Calculated properties

formula  space group  case  theory  remark  result
monoclinic HfO2  P21/c  Sn on Hf's site next to Sn on Hf's site, charge +1, spin 1/2, about C1 symmetry, nucleus: Hf with 7 O at 2.04 to 2.24 Å, 2.24 Å from the atom with the most spin  hybrid DFT (HSE06)  the isotropic part lacks core polarization  ¹⁷⁷Hf principal hyperfine coupling constant (smallest in magnitude) -13.4 MHz; ¹⁷⁷Hf HFC principal value A_ii (second largest in magnitude) -14.2 MHz; principal component of A(¹⁷⁷Hf) with the largest absolute value -15.9 MHz
(101) face of alpha-cristobalite SiO2 carrying 4.9 hydroxyls per square nanometre as single silanols  -  O atom (in C4H10O2Sb; bonded to C and Sb; accepting an H bond from O) of the adsorbed product of the step O-H* + Sb(OEt)3 → O-Sb(OEt)2* + EtOH, at a coverage of 0.61/nm²  r2SCAN+rVV10  the product may have lower forms  bonded O–C distance 1.44 angstrom; bonded O–Sb distance 1.98 angstrom; H···acceptor distance of the hydrogen bond accepted from O 1.65 angstrom; height above the topmost non-hydrogen atom of the adsorbate-free surface 1.4 angstrom